DFT results

amorphous InGaZnO_x (In/Ga/Zn molar ratio 2/1/2), Ga atom (bonded to 5 O; to 4 O without the defect; 2.40 Å from the defect) at interstitial H (charge -1; as a hydroxyl; nearest metals Ga at 2.4 Å, Zn at 2.4 Å, Zn at 2.6 Å, Zn at 2.7 Å and Zn at 2.9 Å) by r2SCAN (remark: such values missed their lab check; a learned potential made the glass; metals trap two of the electrons, and in HSE06 such forms are almost never as stable as charge +1; includes a lasting rearrangement of the glass) => quadrupole coupling C_Q of ⁷¹Ga 10.7 MHz, field-gradient asymmetry η 0.68
interstitial H in the Si4O5N2/Si(001) interface region, Δz = 2.5 Å into Si from interface 2, 2 Si bonded in the +1 state, 1 Si in the -1 state by HSE06 (remark: one site in one model; its depth differs with its charge; this method missed its lab check) => effective correlation energy U (charge 0) -0.17 eV